First-principles data

compound & symmetry & case & functional & remark & result \\
\hline
breaking of the Ge-O bond in a cluster model of SiGe oxide, Ge(OH)$_{3}$-OSiH$_{3}$, on reaction with H$_{3}$PO$_{4}$ in the aqueous phase & - & 4 additional explicit water molecules, 1 M etchant, associative mechanism & PBE0-D3(BJ)/SMD//B3LYP-D4 & this method missed its lab check & free energy of the pre-reaction complex with respect to the isolated reactants at 25 °C 16.9 kJ mol⁻¹; free energy of the Ge–O bond-forming transition state TS1 relative to the isolated reactants at 25 °C 35.0 kJ mol⁻¹; Gibbs free energy of the first intermediate (adduct) relative to the separated reactants at 25 °C 19.6 kJ mol⁻¹; Gibbs free energy of the second transition state (H transfer) relative to the separated reactants at 25 °C 35.1 kJ mol⁻¹; free energy of intermediate 2 (an adduct) with respect to the isolated reactants at 25 °C 45.6 kJ mol⁻¹; relative Gibbs energy of TS3 (Ge-O scission, 25 °C, separated reactants = 0) 44.2 kJ mol⁻¹ \\
vapor-phase ligand metathesis of Si(OCH3)4 with AlCl3 giving SiCl(OCH3)3 and Al(CH3O)Cl2 & - & - & ωB97X-D3(BJ) & - & Si–O interatomic distance for the bond that reacts in the first reactant 1.63 Å; BO_Mayer(Si–O) of the reacting bond in reactant 1 1.21; q(Si) (Hirshfeld, reactant 1) 0.55 e; Al–Cl bond length (reacting bond, second reactant) 2.07 Å; Mayer bond order of the reacting Al-Cl bond in the second reactant 1.27; Hirshfeld (stockholder) charge of aluminum in the second reactant 0.54 e \\
H$_{2}$O$_{2}$ + Si(OH)$_{3}$(OAs(OH)$_{2}$) → Si(OH)$_{3}$(OOH) + As(OH)$_{3}$ (in water) & - & undissociated species, c = 1 mol/L, pure H2O as implicit solvent only & ωB97M-V/C-PCM//B3LYP-D4 & checked against only a few measurements & Gibbs free energy of reaction at 25 °C 16.2 kJ mol⁻¹ \\
monoclinic HfO2 & P21/c & Lu on Hf's site next to W on Hf's site, charge 0, spin 1/2, about C1 symmetry, nucleus: W with 7 O at 1.92 to 2.22 Å, part of the defect and with the most spin & PBEsol on HSE06 geometries & transition-metal guests' couplings missed their lab check; much of the isotropic part may be the PAW potential's error; the PAW potential made test molecules' isotropic parts too large; the orbital term is left out, and may be large; the isotropic part lacks core polarization & ¹⁸³W isotropic hyperfine coupling constant -111 MHz \\
diffusion of the interstitial N along the coincidence interface of C54 TiSi2(001) with Ti-terminated TiN(111) & - & lattice-matched with 7:19 surface cells at a relative rotation of 4.2°, TiN lattice strained -3.1% and -3.6%, lattice parameters ordered a < b < c & PBEsol & the same calculation in r2SCAN missed its lab check; an idealized interface; not relaxed in its magnetic state; the interface was relaxed in a higher electronic state & defect segregation energy, E$_{seg}$, from the TiSi$_{2}$ bulk to the boundary (negative for attraction) -2.45 eV \\
AlF$_{3}$ (bulk) & R-3c & etch reaction AlF3(s) + 2 N2H4(g) → AlF3(N2H4)2(g) & RPBE//r²SCAN+rVV10 & only r2SCAN+rVV10 has a lab check's verdict & ΔE$_{overall}$ per atom removed -0.30 eV \\
Y$_{2}$O$_{3}$ (amorphous) & - & one H2 molecule, at one cell's bottleneck, in a ring of 4 Y and 4 O atoms, centred 1 Å from the nearest atom of the undisturbed glass, closest contact H to O 1.61 Å, at the transition state & r²SCAN+rVV10 & a learned potential made the glass; bonds of the glass change; for the intact gas, which may also react with the glass & highest harmonic eigenfrequency of the guest with the glass immobilised 3840 cm⁻¹; harmonic vibrational frequency of the guest's 2nd highest mode with the glass atoms frozen 1320 cm⁻¹; 3rd largest harmonic wavenumber of the guest species with the host immobilized 830 cm⁻¹; 4th largest harmonic wavenumber of the guest species with the host immobilized 740 cm⁻¹; 5th largest harmonic wavenumber of the guest species with the host immobilized 520 cm⁻¹ \\
B4 zinc(II) oxide & - & S-vacancy pair ($\mathrm{S_{O}}$–$\mathrm{V_{O}}$), charge +1, spin 1/2, about Cs symmetry, nucleus: Zn with 2 O at 1.93 Å and 1 S at 2.24 Å, with the most spin & PBEsol on HSE06 geometries & this charge is never the stable one & ⁶⁷Zn quadrupolar coupling constant C$_{Q}$ 33.4 MHz; net spin within the atom's Voronoi cell 0.156 electrons \\
2H-aluminium nitride & - & Si-Ti pair ($\mathrm{Si_{Al}}$–$\mathrm{Ti_{Al}}$), charge 0, spin 1, about C1 symmetry, nucleus: Al with 4 N at 1.84 to 1.90 Å, 3.16 Å from the atom with the most spin & HSE06 & the isotropic part lacks core polarization & principal ²⁷Al hyperfine coupling of smallest magnitude 9.55 MHz; ²⁷Al principal hyperfine constant A$_{ii}$ (middle in magnitude) 10.1 MHz; aluminum-27 A-tensor principal value with the largest magnitude 12.1 MHz \\
MgO in the rock-salt structure with Cd occupying 1 of the 16 Mg sites in the cell & - & zero stress, Im-3m, pseudocubic axes a ≤ b ≤ c & PBEsol & not checked against measurements & a 4.251 Å; b 4.251 Å; lattice parameter c 4.251 Å; V per formula unit 19.20 Å3 \\
wet-etch step in which HBr in water breaks the Al-P bond of the AlP cluster model AlCl2(H2O)-PH2 & - & via initial addition of the incoming ligand to the metal, 1 M etchant as a preformed complex, 3 added explicit waters & PBE0-D3(BJ)/SMD//B3LYP-D4 & this method missed its lab check; includes the metal's uptake of water; the metal may hold too few waters & G$_{rel}$ of the product complex (25 °C, reference: infinitely separated reactants) -68.6 kJ mol⁻¹ \\
Ta2C & P-3m1 & dissolved Ti, rich limits set by the pure elements or spontaneous vacancies, ignoring other compounds & RPBE on r²SCAN geometries & not checked against measurements; a lower, disordered structure isn't counted; this route is in doubt & activation energy for interstitial diffusion at equilibrium under Ta-rich conditions, referenced to the most stable site 9.12 eV; activation energy for interstitial diffusion at equilibrium under C-rich conditions, referenced to the most stable site 10.11 eV \\
bilayer of GaSe-type In2SSe (S-In-In-Se from the bottom) midway between AbbA BccB and AbbA CaaC stacking & - & site order: bottom to top, uppercase = anion & r²SCAN+rVV10 & not checked against measurements & E$_{rel}$ (reference: AbbA BccB stacking) 19.40 meV per unit cell; interlayer separation measured between the facing planes of atoms 3.208 Å; electrostatic potential jump from the vacuum below to the vacuum above 329.3 mV \\
rhombohedral perovskite lanthanum aluminum oxide & - & Al-site vanadium, atoms exchanged with reservoirs of the pure elements & rev-vdW-DF2 with HSE06 band edges & not checked against measurements & ΔH$_{f}$ (E$_{F}$ = E$_{VBM}$ + E$_{g}$/2) 1.83 eV; preferred defect charge q with the electron chemical potential at mid-gap 1 e \\
decomposition of Rh(CH$_{2}$CHCH$_{2}$)(CO)$_{2}$* to Rh(CO)$_{2}$* + CH$_{2}$CHCH$_{2}$* on C$_{2}$H$_{5}$-covered Al/Rh-terminated RhAl(110) at 4.0 C$_{2}$H$_{5}$/nm² & - & lateral cell area: 1.01 nm² & harmonic transition-state theory on r²SCAN+rVV10//rev-vdW-DF2 & the same calculation in rev-vdW-DF2 missed its lab check on clean surfaces' barriers; the layer rearranges into a higher form than its reference, and a lower one may exist; DFT didn't follow the whole path; may be too fast, as any rise to the separated fragments isn't counted & log10 of the forward rate constant in s⁻¹ at 200 °C -0.8; log10 of the forward rate constant in s⁻¹ at 300 °C 1.7; log10 of the forward rate constant in s⁻¹ at 400 °C 3.5 \\
a-InZnO (In:Zn = 1:2) & - & In atom (neighbours O at 2.05, 2.05, 2.14, 2.19 and 2.35 Å; nearest metal Zn at 2.84 Å; 4.97 Å from the defect) at an O vacancy with one H 3.9 Å away (charge 0; as H on metal; the missing O was bonded to 1 In and 3 Zn; the metals nearest to the vacant site are In at 1.9 Å, Zn at 1.9 Å, In at 2.4 Å, In at 2.6 Å and Zn at 3.2 Å) & HSE06 on r²SCAN geometries & not checked against measurements; a learned potential made the glass; it may ionize in a larger cell; this method's Ga and In couplings were 30 to 70% too small in two measured radicals; the isotropic part lacks core polarization; this form is never the stable one in HSE06 & ¹¹⁵In isotropic hyperfine coupling constant 34.5 MHz; principal value of A(¹¹⁵In) with the smallest magnitude 32.9 MHz; ¹¹⁵In A-tensor principal value (middle by absolute value) 33.2 MHz; largest-magnitude principal value of the ¹¹⁵In hyperfine tensor 37.4 MHz \\
clean (111) surface of Cu$_{2}$O & - & Al atom (in C4H10Al; bonded to 2 C, and to 2 O of the surface) of reacted AlEt3 (split into C4H10Al (on Cu and O) and C2H5O (with O from the slab, with no bond to the surface)), surface coverage 0.81 nm⁻² & HSE06 ΔSCF on r²SCAN+rVV10 geometries & its lab check passed, but had no case like this; another termination may be more stable; the surface is metastable, as it has a lower form; its calibration, in a metal, may not carry over; other products may be lower & E$_{B}$(Al 2p3/2) (adsorbate-free surface E$_{vac}$ = 0, calibrated to one experimental line) 78.35 eV \\
Al-doped polar orthorhombic ZrO$_{2}$ (Pca2₁) with Al on 12.5% of cation sites and charge-compensating vacancies on 3.12% of O sites & - & film orientation (111), 0% biaxial strain, Zr$_{28}$Al$_{4}$O$_{62}$ simulation cell, one quasi-random structure & r2SCAN & not checked against measurements; the polar phase is strongly distorted & lattice constant a 5.271 Å; lattice parameter b 5.012 Å; lattice constant c 5.096 Å \\
α-cristobalite SiO2(101) with 4.9 single silanols per nm² & - & reaction O-Si(OEt)3* + H2O2 → O-Si(OEt)2(OOH)* + EtOH (co-reactant's ligand exchange; following O-H* + Si(OEt)4 → O-Si(OEt)3* + EtOH; the grafted Si is bonded to one O of the surface), 1.63 nm² cell & HSE06-D3(BJ)//r²SCAN+rVV10 with a ωB97M-V cluster correction & r2SCAN+rVV10 missed its lab check on barriers; a lower path may exist & activation energy, taken as the largest minimum-to-saddle rise 1.26 eV; TS energy relative to isolated reactants 0.62 eV; reverse barrier, largest rise from a minimum to a saddle 0.98 eV; overall E$_{a}$ (max. rise from any state to a later state, incl. desorption) 1.26 eV \\
zinc-blende gallium(III) antimonide & F-43m & vacancy-H pair ($\mathrm{V_{Sb}}$–$\mathrm{H_{i}}$), charge +2, atom: Ga with 1 H at 1.59 Å and 3 Sb at 2.66 Å, 1.6 Å from the defect & r²SCAN ΔSCF & such values missed their lab check, which had only other elements; one k-point can split like atoms by about 0.3 eV & ΔE$_{B}$(Ga 2p) relative to the perfect crystal 0.22 eV; Ga 2p initial-state CLS vs. defect-free bulk 0.12 eV; final-state term of the Ga 2p CLS (referenced to the defect-free bulk) 0.10 eV \\
O migration at Cu(100) (toward the bulk) & - & 5.1 at./nm² of adsorbed O (3 per simulation cell), surface-to-subsurface migration of the weakest-bound atom between its most stable sites, final depth up to 2.15 Å, others as surface spectators & BEEF-vdW on rescaled rev-vdW-DF2 geometries & not checked against measurements & effective barrier for the overall process, ZPE not included 1.47 eV \\
ordered Ga$_{0.75}$Al$_{0.25}$P & P-43m & Al-site Si ($\mathrm{Si_{Al}}$), atomically ordered alloy, growth limit most favourable to defect formation, silicon and aluminum chemical potentials of 0 and -1.13 eV, respectively, measured from the elements & r²SCAN with HSE06 band edges + a hydrogenic model with r²SCAN's band mass & not checked against measurements & E$_{f}$(q = 0, E$_{F}$ = E$_{VBM}$) 1.22 eV \\
O vacancy in the interface region of SiO$_{2}$ on Si(001), model 3 & - & 0.9 Å into the Si from interface 1, total charge 0, reaction: among the atoms of Si-Si + NH3, a step that breaks N-H and forms Si-H & HISS + transition-state theory with a kT/h prefactor & one path at one site in one model; a more direct path may be much lower; not checked against measurements & log10 k$_{f}$ (k$_{f}$ in s⁻¹, ZPE-corrected) at 125 °C 9.9; log10 k$_{f}$ (k$_{f}$ in s⁻¹, ZPE-corrected) at 400 °C 11.4; log10 of the backward rate constant in s⁻¹, including ZPE correction, at 125 °C 1.5; log10 of the backward rate constant in s⁻¹, including ZPE correction, at 400 °C 6.4 \\
Mo(110) (clean surface) & - & surface Mo atom (bonded to 10 Mo, and to Cl and Si of the adsorbate; 0.1 Å above the adsorbate-free surface's top heavy atom; one of 3 alike) beside reacted SiMeCl3 (split into CH3Si (on Mo) and 3 × Cl (on Mo)), surface coverage 0.89 nm⁻² & r²SCAN+rVV10 & other products may be lower & shortest Mo–Mo bond 2.65 Å; maximum Mo–Mo bond length 3.20 Å; interatomic distance of the Mo-Cl bond (substrate to adsorbate) 2.54 Å; interatomic distance of the Mo-Si bond (substrate to adsorbate) 2.75 Å \\
alpha-aluminium oxide & - & Al-site Ag ($\mathrm{Ag_{Al}}$), total magnetization (μB): 1 for q = +1, 2 for q = 0 & HSE06 & such values missed their lab check & emission linewidth at 0 K for electron capture by the +1 charge state 0.72 eV \\
amorphous InGaZnO_x (In/Ga/Zn molar ratio 2/1/2) & - & In atom (with a share of the trapped electrons; neighbours O at 2.08, 2.12 and 2.13 Å; nearest metal Ga at 2.65 Å; 2.03 Å from the defect) at an O vacancy holding one H (charge -1; as H on metal; the missing O was bonded to 1 In, 1 Ga and 1 Zn; nearest metals Ga at 1.5 Å, Zn at 1.9 Å, In at 2.0 Å, Zn at 3.4 Å and Zn at 3.7 Å) & HSE06 on r²SCAN geometries & such values missed their lab check, which had only other elements; a learned potential made the glass; it may ionize in a larger cell; metals trap two of the electrons, and in HSE06 such forms are almost never as stable as charge +1 & ¹¹⁵In NQCC (C_Q) -340 MHz; EFG asymmetry parameter η 0.13 \\
monoclinic zirconium oxide & P2$_{1}$/c & N-Y pair ($\mathrm{N_{O}}$–$\mathrm{Y_{Zr}}$), ground-state configuration in each charge state & HSE06 & its two charges lie on unlike sites or axes; not checked against measurements & (+4/+3) thermodynamic transition level above the valence band edge 0.93 eV; pressure coefficient of the (+4/+3) transition level relative to the valence band maximum -34 meV/GPa; pressure coefficient of the (+4/+3) transition level relative to the conduction band, as depth below the CBM 31 meV/GPa \\
interstitial O near the interface of amorphous Al2O3 on amorphous InGa3Zn2O8 & - & 0.2 Å into the amorphous Al2O3 from interface 1, bonded to 1 Ga + 1 O at charge +1, bonded to 2 Ga + 1 Zn at charge -2 & HSE06 & one site in one model; shallow levels aren't counted; its depth differs with its charge & stable defect charge at E$_{F}$ − E$_{V}$ = 0, with E$_{V}$ that of a-InGa$_{3}$Zn$_{2}$O$_{8}$ 1 e; q at E$_{F}$ = E$_{CBM}$ of amorphous InGa$_{3}$Zn$_{2}$O$_{8}$ -2 e \\
a-GaZnO (Ga:Zn = 5:1) & - & O atom (bonded to 3 Ga at 1.84 to 1.92 Å), defect-free quenched configuration #6 & r²SCAN with semicore states & such values missed their lab check; a learned potential made the glass & ¹⁷O C_Q 6.71 MHz \\
antiparallel bilayer of GaSe-type AlS on GaS in AbbA BaaB stacking & - & site order bottom to top, uppercase = anion, coherently strained layers & r²SCAN+rVV10 & not checked against measurements & valence band edge E$_{v}$ relative to the upper vacuum level (at fractional position 0.20 along the line from Γ to K) -6.210 eV; share of the VBM partial charge density in layer 1 from the bottom 53 %; share of the VBM partial charge density in layer 2 from the bottom 47 %; M-valley conduction band edge E$_{c}$ relative to the vacuum level on the upper side -4.064 eV; layer 1 character of the conduction-band minimum (bottom layer = 1) 11 %; layer 2 character of the conduction-band minimum (bottom layer = 1) 89 % \\
clean (110) surface of In$_{0.5}$Ga$_{0.5}$As & - & recoil ejection of Ga from the surface, kicked atom Ga (3 Ga-As bonds to the surface, height 0.84 Å below the highest atom), launched at 50° to the outward surface normal, azimuth random among open directions, cell area 1.46 nm², 0 K & r²SCAN molecular dynamics & not checked against measurements; it passes close to another atom; a weaker kick sends it skimming sideways, and might free it in the end; from the kinematics of one elastic head-on hit from behind, so not a sputtering threshold & lowest helium-ion bombardment energy capable of producing the threshold recoil 54.3 eV; lowest neon-ion bombardment energy capable of producing the threshold recoil 16.0 eV; lowest argon-ion bombardment energy capable of producing the threshold recoil 12.0 eV; lowest krypton-ion bombardment energy capable of producing the threshold recoil 11.2 eV; lowest xenon-ion bombardment energy capable of producing the threshold recoil 12.3 eV; minimum incident electron energy to transfer the threshold recoil energy 278 keV \\
w-Zn$_{0.67}$Mg$_{0.33}$O with 4.17% Ge and 4.17% compensating vacancies on the cation sublattice & - & σ = 0, single SQS configuration, Zn$_{28}$Mg$_{16}$Ge$_{2}$O$_{48}$ & r²SCAN+rVV10 & not checked against measurements & lattice constant a 3.247 Å; lattice constant c 5.124 Å \\